Computed values

LAK ΔSCF on r2SCAN geometries predicts that an O atom (of a hydroxyl; neighbours Ga at 1.84 Å (which has 4 O), Zn at 2.03 Å (4 O); H at 0.987 Å; 0.99 Å from the defect) at interstitial H (charge +1; as a hydroxyl; nearest metals Zn at 2.3 Å, Zn at 2.4 Å, Zn at 2.4 Å, Ga at 2.6 Å and Zn at 3.1 Å) in amorphous Ga-Zn-O with Ga:Zn = 1:5 (remark: a learned potential made the glass; includes a lasting rearrangement of the glass; without the cell's charged background, about 0.2 eV higher per unit of positive charge) has an O 1s chemical shift in binding energy, referenced to the average of all O sites in the defect-free film of 1.30 eV.